Calculated properties

Q: What does HSE06 give for a defect pair of a tellurium substitutional and an arsenic substitutional in diamond cubic silicon (Fd-3m, no. 227) (μ_tot(q = +2) = 1 μB, μ_tot(q = +1) = 0 μB) (remark: it has rearranged away from the named sites; the pair isn't bound at some charges)?
A: The mass-weighted displacement ΔQ between the charge states (+2/+1) is 6.17 amu^½ Å and the largest displacement of an atom between the charge states (+2/+1) is 0.65 Å.

Task: estimate the HSE06 result for a defect pair of an arsenic-site vacancy and gallium-site zinc in zinc-blende gallium arsenide (F-43m, no. 216) (μ_tot(q = -1) = 1 μB, μ_tot(q = -2) = 0 μB) (remark: one charge is never the lowest (negative U)).
Answer: mass-weighted displacement ΔQ between the charge states (-1/-2) 8.39 amu^½ Å and largest displacement of an atom between the charge states (-1/-2) 0.73 Å

Q: What does DD-r²SCAN give for oxygen-site nitrogen in ferroelectric orthorhombic hafnium oxide (O site, CN = 3 (Hf), d_avg = 2.10 Å, M = 1 μB (q = 0), 0 μB (q = -1), metastable at q = -1)?
A: The mass-weighted displacement ΔQ between the charge states (0/-1) is 3.02 amu^½ Å and the largest displacement of an atom between the charge states (0/-1) is 0.13 Å.

Q: What does HSE06 give for In on Ga's site next to a vacancy of Ga in wurtzite GaN (P63mc) (net spin 1 μB at charge -2 and 0 μB at charge -3)?
A: The mass-weighted displacement ΔQ between the charge states (-2/-3) is 1.70 amu^½ Å and the largest displacement of an atom between the charge states (-2/-3) is 0.09 Å.

Task: estimate the HISS result for a defect pair of silicon-site magnesium and carbon-site boron in 4H-silicon carbide (P63mc, no. 186) (at the hexagonal Si site and the quasi-cubic C site, total magnetic moment 2 μB (charge +1) and 1 μB (charge 0), metastable state of charge +1) (remark: one charge is never the lowest (negative U)).
Answer: mass-weighted displacement ΔQ between the charge states (+1/0) 0.88 amu^½ Å and largest displacement of an atom between the charge states (+1/0) 0.07 Å

Q: What does HSE06 give for interstitial Ta in α-Al2O3 (R-3c) (net spin 1 μB at charge 0 and 2 μB at charge -1, in a metastable form at charge 0) (remark: one charge is never the lowest (negative U); the spin is unsure)?
A: The mass-weighted displacement ΔQ between the charge states (0/-1) is 5.90 amu^½ Å and the largest displacement of an atom between the charge states (0/-1) is 0.82 Å.

Q: What does HISS give for an oxygen divacancy in ordered Hf0.5Zr0.5O2 (Pc, no. 7) (on the O site with 2 Hf + 1 Zr neighbours at a mean 2.11 Å and the O site with 2 Hf + 2 Zr neighbours at a mean 2.19 Å, net spin 0 μB at charge -2 and 1 μB at charge -3) (remark: one charge is never the lowest (negative U))?
A: The mass-weighted displacement ΔQ between the charge states (-2/-3) is 2.37 amu^½ Å and the largest displacement of an atom between the charge states (-2/-3) is 0.13 Å.

Task: estimate the HISS result for N on O's site in rhombohedral LaAlO3 (R-3c) (net spin 1 μB at charge +4 and 0 μB at charge +3) (remark: it has rearranged away from the named sites).
Answer: mass-weighted displacement ΔQ between the charge states (+4/+3) 2.95 amu^½ Å and largest displacement of an atom between the charge states (+4/+3) 0.26 Å